{"formula": "α-alumina", "case": "defect pair of a zirconium dopant on an aluminum site and a carbon dopant on an aluminum site", "xc": "r2SCAN", "metastable (2+/+) defect level above the top of the valence band [eV]": 3.38}
{"formula": "NiWO4", "sg": "P2/c", "case": "(011) surface, ending in O over Ni", "xc": "r²SCAN+U", "calculated electronic band gap of the surface [eV]": 2.89}
{"formula": "beta-gallium oxide", "case": "defect pair of a lithium dopant on a gallium site and a carbon dopant on an oxygen site", "xc": "r2SCAN", "remark": "C_O–Li_Ga(-1) has rearranged away from the named sites", "complex binding energy ((C_O-Li_Ga)⁻ formed from C_O⁺ + Li_Ga²⁻, positive means attraction) [eV]": 1.37}
{"formula": "Ag2Ga2SeS3", "sg": "C2", "case": "nitrogen dopant on a selenium site", "xc": "HSE06", "(0/−) defect level above the top of the valence band [eV]": 0.45, "(0/−) defect level below the bottom of the conduction band [eV]": 1.58}